Simulation summary

Within r2SCAN meta-GGA, the (100) facet of sodium bis(oxalate)borate (NaBC4O8) (space group Cmcm, #63) (O-terminated, with O and C beneath) is found to have a change in distance of the outermost O atoms from the slab midplane on relaxation of -0.04 Å.
The (110) facet of trirutile Cr2WO6 (terminated by 3 O, with Cr4W2O6 beneath) was studied in r2SCAN+U, where its change in distance of the outermost O atoms from the slab midplane on relaxation equals -0.01 Å.
The (010) surface of alpha-Sr2V2O7 (space group P-1) (ending in O over 2 O) was studied in r2SCAN meta-GGA, where its change in distance of the outermost O atoms from the slab midplane on relaxation equals 0.04 Å.
The (001) facet of sodium acid fluoride (NaHF2) (space group Pnnm, #58) (NaHF2-terminated, with NaHF2 beneath) was studied in r2SCAN meta-GGA, where its change in distance of the outermost Na atoms from the slab midplane on relaxation equals -0.18 Å, its change in distance of the outermost H atoms from the slab midplane on relaxation equals -0.01 Å and its change in distance of the outermost F atoms from the slab midplane on relaxation equals -0.03 Å.
The (10-11) facet of CaCd2P2 (space group P-3m1, #164) (Cd-terminated, with P beneath) was studied in r2SCAN meta-GGA, where its change in distance of the outermost Cd atoms from the slab midplane on relaxation equals -0.41 Å.
The (01-12) surface of Al2S3 (space group R-3c) (ending in S over Al) was studied in r2SCAN meta-GGA, where its change in distance of the outermost S atoms from the slab midplane on relaxation equals 0.06 Å.
The (110) facet of Nb5Ge (space group Cmmm, #65) (terminated by a half layer of Ge, with Nb beneath) was studied in r2SCAN meta-GGA, where its change in distance of the outermost Ge atoms from the slab midplane on relaxation equals -0.29 Å.
Within r2SCAN meta-GGA, the (0001) facet of CaSnIrO6 (space group P-31c, #163) (terminated by a half layer of Ca, with 3 O beneath) is found to have a change in distance of the outermost Ca atoms from the slab midplane on relaxation of -0.53 Å.
The (110) facet of Sc2Pt2In (space group P4/mbm, #127) (terminated by a half layer of In, with Sc beneath) was studied in r2SCAN meta-GGA, where its change in distance of the outermost In atoms from the slab midplane on relaxation equals -0.07 Å.
The (100) facet of beta-iron disilicide (Fe-terminated, with 4 Si beneath) was studied in r2SCAN meta-GGA, where its change in distance of the outermost Fe atoms from the slab midplane on relaxation equals -0.14 Å.
The (011) facet of BaDyCuTe3 (space group Cmcm, #63) (Cu-terminated, with Te beneath) was studied in r2SCAN+rVV10, where its change in distance of the outermost Cu atoms from the slab midplane on relaxation equals -0.62 Å.
Within r2SCAN meta-GGA, the (11-2) facet of Y5Ru2O12 (space group C2/m, #12) (O-terminated, with RuO4 beneath) is found to have a change in distance of the outermost O atoms from the slab midplane on relaxation of -0.02 Å.
Within r2SCAN+rVV10, the (11-20) facet of Cd4Te3Se (space group R3m, #160) (Cd4Te3Se-terminated, with Cd4Te3Se beneath) is found to have a change in distance of the outermost Te atoms from the slab midplane on relaxation of 0.34 Å and a change in distance of the outermost Se atoms from the slab midplane on relaxation of -0.19 Å.
The (010) surface of Gd2Ti2O7 (space group C2/m) (ending in Gd over 2 O) was studied in r2SCAN meta-GGA, where its change in distance of the outermost Gd atoms from the slab midplane on relaxation equals -0.23 Å.
Within r2SCAN+rVV10, the (11-20) facet of hexagonal lanthanum tribromide (space group P63/m, #176) (Br-terminated, with Br beneath) is found to have a change in distance of the outermost Br atoms from the slab midplane on relaxation of -0.09 Å.
Within r2SCAN+rVV10, the (100) facet of YAgSn2Se4 (space group P2/m, #10) (terminated by a half layer of AgSn, with 2 Se beneath) is found to have a change in distance of the outermost Ag atoms from the slab midplane on relaxation of -1.07 Å and a change in distance of the outermost Sn atoms from the slab midplane on relaxation of -0.29 Å.
The (001) surface of LaRu2Si2 (space group I4/mmm) (ending in half a plane of La over Si) was studied in r2SCAN meta-GGA, where its change in distance of the outermost La atoms from the slab midplane on relaxation equals -0.38 Å.
The (001) facet of Sc5Zr4N10 (space group C2/m, #12) (terminated by a half layer of N, with ZrN beneath) was studied in r2SCAN meta-GGA, where its change in distance of the outermost N atoms from the slab midplane on relaxation equals -0.18 Å.
The (001) facet of orthorhombic perovskite barium plutonate (terminated by 2 O, with O beneath) was studied in r2SCAN meta-GGA, where its change in distance of the outermost O atoms from the slab midplane on relaxation equals -0.56 Å.
The (101) surface of BaMnSb2 (space group I4/mmm) (ending in half a plane of Sb over Sb and Mn) was studied in r2SCAN+rVV10, where its change in distance of the outermost Sb atoms from the slab midplane on relaxation equals -0.05 Å.
The (100) facet of YMoB4 (space group Pbam, #55) (terminated by B (out of YMoB), with B, YMo (out of YMoB), B, B, B, B, YMoB, B, B, YMoB and B beneath) was studied in r2SCAN meta-GGA, where its change in distance of the outermost B atoms from the slab midplane on relaxation equals -0.29 Å.
Within r2SCAN meta-GGA, the (0001) facet of nickel monogermanide (NiGe) (space group P63/mmc, #194) (terminated by a half layer of Ni, with Ge beneath) is found to have a change in distance of the outermost Ni atoms from the slab midplane on relaxation of -0.04 Å.
The (010) facet of β-molybdenum monoboride (space group Cmcm, #63) (B-terminated, with Mo beneath) was studied in r2SCAN meta-GGA, where its change in distance of the outermost B atoms from the slab midplane on relaxation equals -0.27 Å.
The (101) facet of α-moly disilicide (Si-terminated, with Mo beneath) was studied in r2SCAN meta-GGA, where its change in distance of the outermost Si atoms from the slab midplane on relaxation equals -0.17 Å.